First-principles data

DFT-PBE gives trigonal Cd2STe [P3m1, no. 156] a volume of 31 A^3/atom.